Calculated properties

Crystal	System	Functional	Remark	Result
Si dangling bond (backed by three O) with Al in place of the Si near the interface of SiO2 on Si(110)	4.3 Å into the amorphous SiO2 from interface 2	DFT-HSE06	one site in one model; a hybrid's energy for a metal is a doubtful reference; not checked against measurements	passivation reaction energy (negative if exothermic) exchanging atoms with fcc Al and Si (Fermi level at mid-gap of Si) -1.44 eV
Al_Si at a Si dangling-bond site backed by three C atoms near the SiO2/4H-SiC{0001} interface	0.8 Å into the 4H-SiC from interface 1, the Si face, (0001), of 4H-SiC against SiO2	DFT-HSE06	one site in one model; a hybrid's energy for a metal is a doubtful reference; not checked against measurements	passivation reaction energy (negative if exothermic) exchanging atoms with fcc Al and Si (Fermi level at mid-gap of 4H-SiC) -0.87 eV